| Compound | Space group | Method | Theoretical abs(E_g(G0W0+SOC) − 0.8 eV) [eV] |
|---|---|---|---|
| SnCaNa5Sb | R3m | derived from G₀W₀@r2SCAN (with r2SCAN's spin-orbit coupling added) | 0.07 |